r2SCAN gives an ordered alloy with Sn on 1 of 8 In sites in InP (F-43m, no. 216) (F-43m In7SnP8 cell, zero net charge, (111)[11-2] shear deformation with all other strains free to relax) (remark: on a k-mesh that may miss the band edges) a calculated band gap (from the highest filled to the lowest empty level, so zero if the guest adds carriers, at 17.5% shear strain) of 0.00 eV, a calculated band gap (from the highest filled to the lowest empty level, so zero if the guest adds carriers, at 21% shear strain) of 0.00 eV, a calculated band gap (from the highest filled to the lowest empty level, so zero if the guest adds carriers, at 24.5% shear strain) of 0.00 eV, a calculated band gap (from the highest filled to the lowest empty level, so zero if the guest adds carriers, at 28% shear strain) of 0.00 eV, a calculated band gap (from the highest filled to the lowest empty level, so zero if the guest adds carriers, at 31.5% shear strain) of 0.00 eV and a calculated band gap (from the highest filled to the lowest empty level, so zero if the guest adds carriers, at 35% shear strain) of 0.00 eV.
HSE06 on r2SCAN geometries gives InAs (F-43m) (in tension along [210], other stresses relaxed) (remark: on a coarse k-mesh that may miss the band edges) a band gap (at r2SCAN's highest stress) of 0.00 eV.